Compound, Symmetry, Case, Method, Remark, Result
reaction Si₂Cl₆* → 2 SiCl₃* on Si-terminated NbSi₂(101̄2) precovered with 6.5 CH₃ per nm², -, 1.53 nm² surface supercell, r2SCAN+rVV10//rev-vdW-DF2, "the same calculation in rev-vdW-DF2 missed its lab check on clean surfaces' barriers; the surface itself rearranges; the layer rearranges into a higher form than its reference, and a lower one may exist; may include a further rebuilding of the surface; the clean surface's value is doubtful; further bonds break past the saddle; it binds differently on the clean surface", "energy of the transition state less that on the clean surface, both relative to the gas 1.87 eV"
amorphous Al2SiO5, -, "reaction Si-O + HCl → Si-Cl + H-O of one molecule with one Si-O bond, lowest found in a search over such bonds", r2SCAN on r2SCAN+rVV10 geometries, the same calculation in r2SCAN+rVV10 missed its lab check on reaction energies; a learned potential made the glass; the search is unsure in glasses with a metal, "reaction energy (from the free gas and the empty glass, negative if favourable) 0.33 eV"
pristine Rh(111), -, "ordered monolayer of the phosphonic acid C11H25O4P (R-PO(OH)2 → RPO3H* + ½ H2, R = 11-hydroxyundecyl), packing density 4.6 molecules/nm², 2 per supercell", rev-vdW-DF2, not checked against measurements, "reaction energy per molecule (from the uncoated surface and the gas, negative if favourable) -2.41 eV; reaction energy per area (from the uncoated surface and the gas, negative if favourable) -11.1 eV/nm²; work function of the uncoated surface 5.46 eV"
clean Si(001)-2×1, -, "band of the As-H stretch of AsH2 bonded to Si (the higher in wavenumber of 2 such; one mode per cell) at the reacting site after the step AsH3(g) → AsH2* + H* (at the two atoms of one dimer (bare Si and bare Sn)), 2.4 nm² cell", r2SCAN+rVV10, the product may have lower forms, harmonic wavenumber 2148 cm-1; anharmonic wavenumber (Morse estimate) 2069 cm-1; harmonic wavenumber with D in place of H 1529 cm-1
C on Si's site near the interface of nitrided SiO2 on the polar faces of 4H-SiC, -, "0.9 Å into the amorphous SiO2 from interface 2, the C face, (000-1), of 4H-SiC against nitrided SiO2, at a site bonded to 1 C + 3 O", TASK, one site in one model; one charge is only metastable; includes a wider rearrangement of the stack; not converged with the cell's size; its depth differs with its charge; the same calculation in HSE06 missed its lab check, transition level above valence band of 4H-SiC (+2/+1) -0.74 eV
clean (110) face of GaAs, -, "reaction AsH2C(CH3)3(g) → AsHC(CH3)3* + H* (dissociative adsorption; AsHC(CH3)3 goes to the Ga atom and H to the As atom) at two bonded surface atoms (bare Ga and bare As), surface cell area 1.35 nm²", transition-state theory on rev-vdW-DF2//r2SCAN+rVV10, r2SCAN+rVV10 missed its lab check on barriers, "log10 of the rate constant of crossing the barrier in s⁻¹ (from the adsorbed state, 400 °C) 4.8; log10 of the rate constant of crossing the barrier in s⁻¹ (from the adsorbed state, 550 °C) 6.3; log10 of the rate constant of crossing the barrier in s⁻¹ (from the adsorbed state, 700 °C) 7.3"
niobium nitride Nb₂N, P3̄1m, "Na diffusion via vacancies, occupying the Nb lattice site, associated with a missing Nb atom", RPBE on r2SCAN geometries, the same calculation in r2SCAN missed its lab check, activation energy of diffusion at a fixed vacancy concentration 3.11 eV
"*NH₃ + *Br → *NH₂ + *HBr on ScSi(010) (Sc/Si-terminated, cell axes c < a < b)", -, -, harmonic transition-state theory on RPBE//rev-vdW-DF2, -, "log10 of the backward rate constant in s⁻¹ (300 °C, per site at unit coverages) 7.5"
amorphous ternary oxide containing indium and zinc in a mole ratio of 5 to 1, -, "In atom (bonded to 7 O; 3.62 Å from the defect) at interstitial H (charge +1; as a hydroxyl; nearest metals In at 2.7 Å, Zn at 2.7 Å, In at 2.8 Å, In at 2.9 Å and In at 3.2 Å)", HSE06 on r2SCAN geometries, "such values missed their lab check, which had only other elements; a learned potential made the glass; includes a lasting rearrangement of the glass; the sign means little, as η is near 1", quadrupole coupling C_Q of ¹¹⁵In 169 MHz
amorphous SiO₂ surface with 4.1 fluorine atoms per square nanometer, -, "etch step (*O)SiF3 + *Si-F → *O-*Si + SiF4(g), where the two that stay were already bonded before the step (SiF4 leaving, with a neighbour's F; once the site has reacted with 1 HF), at the silicon atom originally bound to fluorine at 1.56, 1.57 and 1.57 Å and to oxygen at 1.61 Å, with the 1.61 Å bond being cleaved, 1.45 nm² slab model", HSE06-D3(BJ)//r2SCAN+rVV10, "r2SCAN+rVV10 missed its lab check on desorption; one patch of a glass that a learned potential made; one site of one small amorphous model; the surface is metastable, as it has a lower form", reaction energy (to the separated products) 3.32 eV
intermetallic Ru₂Al₃, I4/mmm, "freestanding 0.44 nm thick membrane with (110) surface orientation, made, thickness of 2 atomic planes", RPBE on rescaled r2SCAN geometries, this method missed its lab check on elements' work functions, work function 4.46 eV
Pd segregant at the Ti-terminated Ru(0001)/TiN(111) coincidence interface, -, "Γ = 1/1.01 atoms/nm², 16:13 interface supercell, twisted by 13.9°, TiN lattice strained 0.3% and 0.3%", PBEsol, "the same calculation in r2SCAN missed its lab check; an idealized interface, with no sites tried inside the TiN; the conductor would break within itself first", Rice-Wang change in the work of separation per solute atom (negative if embrittling) (solute on the TiN fracture surface) -0.47 eV
excess nitrogen atom in a-Mo₂C, -, averaged over cells, r2SCAN, "not checked against measurements; a saddle's energy may be too low, if the glass itself settled; a cell of the glass isn't fully settled; the settled glass's own saddles weren't calculated, which makes the barrier unsure; a learned potential made the glass", zero-point correction to the activation energy of permeation (from N2 gas) 0.01 eV
cubic diamond (C), -, "Ti substitutional (Ti_C), spin-polarized, total moment 1 μB at charge state +1 and 0 μB at charge state 0", HSE06, -, mass-weighted displacement ΔQ between the charge states (+1/0) 0.67 amu^½ Å; largest displacement of an atom between the charge states (+1/0) 0.11 Å
Zn substituting for Rh at the Σ3 (112)[1-10] symmetric tilt grain boundary in CsCl-type RhAl, -, one solute atom per 0.87 nm², PBEsol, not checked against measurements, Rice-Wang change in the work of separation per solute atom (negative if embrittling) (solute at its most stable site on either fracture surface) -1.31 eV
intermetallic Pd₂Al₃, P3̄m1, "N at a vacancy of Pd near Pd on Al's site, substituting one 2d Al atom", r2SCAN, not checked against measurements, "formation energy relative to that of interstitial N next to a vacancy of Al, vacancy on the 2d Al site, in a hole beside the vacant site -0.69 eV"
atomic I adsorbed on Si-terminated TaSi₂(101̄2) precovered with 11.8 Si per nm², -, 1.53 nm² surface supercell, optB88-vdW//rev-vdW-DF2, the same calculation in rev-vdW-DF2 missed its lab check on clean surfaces; the surface itself rearranges, change in adsorption energy from the clean surface (positive if weaker) 0.10 eV
the reaction Al(EtCp)* → Al* + (EtCp)* on Al-terminated Ni2Al3(10-11), -, -, optB88-vdW//rev-vdW-DF2, this method puts whole depositions too far uphill, reaction energy (each species adsorbed separately) -0.81 eV
amorphous In-Ga-Zn-O (In:Ga:Zn = 2:3:1), -, "In atom (with a share of the trapped electrons; neighbours O at 2.16, 2.19 and 2.28 Å; nearest metal In at 2.95 Å; 2.47 Å from the defect) at interstitial H (charge -1; as a hydroxyl; nearest metals Zn at 2.4 Å, In at 2.5 Å, In at 2.5 Å, Ga at 2.7 Å and Ga at 2.7 Å)", HSE06 on r2SCAN geometries, "such values missed their lab check, which had only other elements; a learned potential made the glass; metals trap two of the electrons, and in HSE06 such forms are almost never as stable as charge +1", quadrupole coupling C_Q of ¹¹⁵In -329 MHz; field-gradient asymmetry η 0.60
Si-Ge bond oxidation in an aqueous medium with HO₂⁻ as the oxidant (SiGe represented by a Si(OH)₃-Ge(GeH₃)₃ cluster), -, "extra explicit H2O: 3, etchant: 1 mol/L, reaction type: multistep oxidation", r2SCAN-D4/SMD//B3LYP-D4, this method missed its lab check; the change with temperature is unreliable; a structure keeps a stray imaginary mode; ωB97M-V's barriers for Ge and SiGe are far above those from measured etch rates, "log10 of the Eyring rate per bond in s⁻¹ (80 °C, 1 mol/L of etchant) 7.4"
"WCl₅ on defective single-layer MoS₂ (unsupported), with 1 in 16 S sites of the top S layer vacant", -, "coverage 0.72 per nm², reacted: split into WCl4 (unbound) and Cl (on Mo), 1 W-Cl bond opened", r2SCAN+rVV10, not checked against measurements; other products may be lower, reactive adsorption energy from the gas (negative if exothermic) -0.78 eV
bare monoclinic HfO2(-111), -, "reaction MoF6 → MoF5* + F* (dissociative adsorption), 1.31 nm² cell", RPBE//r2SCAN+rVV10, not checked against measurements, adsorption energy before reaction (negative if bound) -0.76 eV
amorphous In-Zn oxide (In:Zn = 2:1), -, "O atom (neighbours Zn at 1.90 Å (which has 5 O), In at 2.09 Å (5 O), In at 2.13 Å (6 O), In at 2.25 Å (6 O)), defect-free, quenched sample 6, 1 eV broadening, energy scale calibrated to ZnO's measured peak", LAK with a full core hole on r2SCAN geometries, such values missed their lab check; a learned potential made the glass, onset of the O K-edge absorption (where the cross-section reaches 0.25 Mb) 531.92 eV; centroid of the O K-edge absorption (over 528 to 548 eV) 538.55 eV; peak energy of the O K-edge absorption (1st of 2 peaks) 533.5 eV; peak energy of the O K-edge absorption (2nd of 2 peaks) 538.3 eV
BN, F-43m, "interstitial Mo, neutral, 1e20 defects/cm³", HSE06 (partly with r2SCAN force constants) + T-matrix and Boltzmann transport, "the same calculation in r2SCAN missed its lab check; from a small supercell, whose images affect the defect strongly", lattice thermal conductivity at 300 K (free paths limited by boundaries to 20 nm) 43.5 W/(m K); lattice thermal conductivity at 300 K (free paths limited by boundaries to 100 nm) 78.0 W/(m K); lattice thermal conductivity at 300 K (free paths limited by boundaries to 1000 nm) 106 W/(m K)